First-principles data

TaNbSi2C4 (No. 156) / r2SCAN+rVV10 (remark: doubtful: it includes the strain energy of another functional's geometry) / formation energy 0.0 eV per atom
platinum arsenide PtAs (No. 164) / RPA@r2SCAN / formation energy -0.3 eV per atom